Q: What does harmonic transition-state theory on RPBE//rev-vdW-DF2 give for the reaction MoCp(CO)2(NO)* → MoCp(CO)(NO)* + CO* on Mo(110) precovered with 1.7 (Cp) per nm² (1.75 nm² cell) (remark: may be too fast, as any rise to the separated fragments isn't counted)?
A: The log10 of the reaction probability per collision from the gas (300 °C, if the layer doesn't block it) is 0.0.

Q: What does harmonic transition-state theory on r2SCAN+rVV10//rev-vdW-DF2 give for the reaction N2H4* → 2 NH2* on Ru(0001) precovered with 9.8 NH per nm² (1.02 nm² cell) (remark: the same calculation in rev-vdW-DF2 missed its lab check on clean surfaces' barriers; the barrier may be too high, as the path starts above the reactants' lowest state; the layer rearranges into a higher form than its reference, and a lower one may exist; any barrier to entering the layer is left out)?
A: The log10 of the reaction probability per collision from the gas (300 °C, if the layer doesn't block it) is -1.2.